{"formula": "triclinic MnSb₂F₁₂", "sg": "P1̄", "xc": "PBEsol+U", "electronic permittivity": 2.14, "ionic permittivity": 2.32, "refractive index": 1.46, "birefringence": 0.021, "reflectance below the gap": 0.035, "electronic polarisability [Å³ per formula unit]": 15.2}